transition-state theory on r²SCAN+rVV10 predicts that the reaction O-H* + Ru(tmm)(CO)3 → O-Ru(CO)3(tmm·H)* (Ru(tmm)(CO)3 = tricarbonyl(trimethylenemethane)ruthenium) on amorphous SiO2 dried to 1.4 free OH per nm², with strained Si atoms exposed (1.45 nm² supercell, gas pressure 10 Pa) (remark: this method missed its lab check on sticking probabilities; a lower path may exist; one patch of a glass that a learned potential made; the saddle covers only part of the step; the saddle may be that of another motion; the slab has a lower form) has an Arrhenius activation energy E_a with the adsorbed state as initial state, T = 250 °C of 0.87 eV, a log10 of the attempt frequency for reaction from the adsorbed state in s⁻¹ at 250 °C of 12.7, a decadic logarithm of the rate coefficient in s⁻¹ for reaction out of the adsorbed state at 250 °C of 4.3, a log10(k_rev/s⁻¹) at 250 °C of 3.1 and a log10 of the forward rate per site in s⁻¹ at 250 °C, ignoring the reverse reaction of -3.5. transition-state theory on ωB97M-V//r²SCAN+rVV10 predicts that the reaction N-H* + Ru(EtCp)2 → N-Ru(EtCp)* + EtCpH (Ru(EtCp)2 = bis(ethylcyclopentadienyl)ruthenium) at a full inhibitor layer of methanesulfonic acid (bound by MeSO3H + NH2* → CH3SO3* + NH3; 3.4 per nm²) on amorphous Si3N4 film surface with NH2 and NH site densities of 4.3 and 4.3 nm⁻², respectively (1.16 nm² supercell, gas pressure 10 Pa) (remark: not checked against measurements; a higher saddle may lie on the way; its edge-sharing tetrahedra may be unusually reactive; one patch of a glass that a learned potential made; the slab has a lower form; with estimated vibrations) has an Arrhenius activation energy E_a with the adsorbed state as initial state, T = 250 °C of 4.52 eV, a decadic logarithm of the rate coefficient in s⁻¹ for reaction out of the adsorbed state at 250 °C of -30.6, a log10(k_rev/s⁻¹) at 250 °C of 4.1 and a log10 γ (γ = reaction probability per collision) at 250 °C of -41.3. transition-state theory on r²SCAN+rVV10 gives the reaction Ru(EtCp)2 → C14H17Ru* + H* (by C-H scission; Ru(EtCp)2 = bis(ethylcyclopentadienyl)ruthenium) at a full inhibitor layer of methanethiol (bound by MeSH → CH3S* + ½ H2; 6.3 per nm²), less one molecule per cell, on bare Ru(0001) slab (1.57 nm² supercell, gas pressure 10 Pa) (remark: not checked against measurements; with estimated vibrations) an Arrhenius activation energy E_a with the adsorbed state as initial state, T = 250 °C of 1.04 eV, a log10 of the attempt frequency for reaction from the adsorbed state in s⁻¹ at 250 °C of 12.8, a decadic logarithm of the rate coefficient in s⁻¹ for reaction out of the adsorbed state at 250 °C of 2.8, a log10(k_rev/s⁻¹) at 250 °C of 7.7 and a log10 γ (γ = reaction probability per collision) at 250 °C of -8.6. transition-state theory on optB88-vdW//r²SCAN+rVV10 gives the reaction Mo(CO)6 → Mo(CO)5* + CO at a full inhibitor layer of (dimethylamino)trimethylsilane (bound by SiMe3(NMe2) + H* → SiC3H9* + C2H7N; 2.7 per nm²) on amorphous Al2O3 with 7.2 OH/nm² (1.11 nm² supercell, gas pressure 10 Pa) (remark: not checked against measurements; from a constrained structure, not a true saddle; one patch of a glass that a learned potential made; the slab has a lower form; with estimated vibrations) an Arrhenius activation energy E_a with the adsorbed state as initial state, T = 250 °C of 2.18 eV, a decadic logarithm of the rate coefficient in s⁻¹ for reaction out of the adsorbed state at 250 °C of -8.8, a log10(k_rev/s⁻¹) at 250 °C of 12.4 and a log10 γ (γ = reaction probability per collision) at 250 °C of -18.3.